Simulation summary

Task: estimate the r²SCAN result for Rb3LuNb2O8 [P-3m1].
Answer: ε_misfit on 4H-SiC(0001) (best match with symmetry retained) 0.3 %, minimal coincident interface area (MCIA) with 4H-SiC(0001) at 2% tolerance 33 Å², ε_misfit on 4H-SiC(0001) (best simple match with symmetry retained) 0.3 % and lattice mismatch strain on 4H-SiC(0001) (best simple match) 0.3 %

Q: What does r²SCAN give for high tridymite (SiO2)?
A: The ε_misfit on 4H-SiC(0001) (best match with symmetry retained) is 1.8 %, the minimal coincident interface area (MCIA) with 4H-SiC(0001) at 2% tolerance is 25 Å², the ε_misfit on 4H-SiC(0001) (best simple match with symmetry retained) is 1.8 % and the lattice mismatch strain on 4H-SiC(0001) (best simple match) is 1.8 %.

Task: estimate the r²SCAN result for Ti2Ta5V2Ge3C6 [P-6m2, #187].
Answer: ε_misfit on 4H-SiC(0001) (best match with symmetry retained) 1.3 %, minimal coincident interface area (MCIA) with 4H-SiC(0001) at 2% tolerance 8 Å², ε_misfit on 4H-SiC(0001) (best simple match with symmetry retained) 1.3 % and lattice mismatch strain on 4H-SiC(0001) (best simple match) 1.3 %

Task: estimate the r²SCAN result for CsK2YNb2O8 [P-3].
Answer: ε_misfit on 4H-SiC(0001) (best match with symmetry retained) 0.1 %, minimal coincident interface area (MCIA) with 4H-SiC(0001) at 2% tolerance 33 Å², ε_misfit on 4H-SiC(0001) (best simple match with symmetry retained) 0.1 % and lattice mismatch strain on 4H-SiC(0001) (best simple match) 0.1 %

Q: What does r²SCAN give for palmierite-type Ba3Nb2O8?
A: The ε_misfit on 4H-SiC(0001) (best match with symmetry retained) is 1.5 %, the minimal coincident interface area (MCIA) with 4H-SiC(0001) at 2% tolerance is 33 Å², the ε_misfit on 4H-SiC(0001) (best simple match with symmetry retained) is 1.5 % and the lattice mismatch strain on 4H-SiC(0001) (best simple match) is 1.5 %.

Q: What does r²SCAN give for Cs3ScNb2O8 [P-3m1]?
A: The ε_misfit on 4H-SiC(0001) (best match with symmetry retained) is 0.4 %, the minimal coincident interface area (MCIA) with 4H-SiC(0001) at 2% tolerance is 33 Å², the ε_misfit on 4H-SiC(0001) (best simple match with symmetry retained) is 0.4 % and the lattice mismatch strain on 4H-SiC(0001) (best simple match) is 0.4 %.